When a (001) surface slab of lanthanum palladium germanide LaPdGe2 (about 9 Å thick) is calculated with r2SCAN-L, the density of states N(E) averaged over approximately EF ± 0.2 eV is 0.476 states/eV per atom.
We ran PET-MAD-S 1.6 (machine-learned potential) on ScZrRuIn intermetallic (P4mm, No. 99) (remark: without LO-TO splitting) and found that its highest Γ-point phonon frequency is 248 1/cm.
When KN2O2SF5 (P21/m) is calculated with DD-r2SCANH, the calculated largest spacing between adjacent energy levels near the Fermi level is 8.477 eV and the calculated occupied-unoccupied gap is 8.477 eV.
We ran r2SCAN+SOC on a neutral As vacancy (VAs) in Al2PAs (C2/m, No. 12) (32-atom cell) and found that its density of states N(E) averaged over approximately EF ± 0.4 eV is 0.120 states/eV per atom.